Simulation summary

Within HSE06-D3(BJ)//r2SCAN+rVV10, the reaction O-Cu(acac)* + HCOOH → O-Cu(O2CH)* + Hacac (co-reactant's ligand exchange; following O-H* + Cu(acac)2 → O-Cu(acac)* + Hacac; the grafted Cu is bonded to one O of the surface) on silanol-terminated SiO2(101) in the α-cristobalite structure, αOH = 4.9 OH/nm² (single silanols only) (1.63 nm² slab cell) (remark: not checked against measurements) is found to have an adsorption energy before reaction (negative if bound) of -0.98 eV, an energy of the separated products relative to the separated reactants of 1.01 eV, a reaction energy from separated reactants to separated products, best site found of 0.56 eV, a reaction energy from separated reactants to adsorbed products, before desorption of -0.07 eV and a desorption energy of the gas-phase product of 1.08 eV.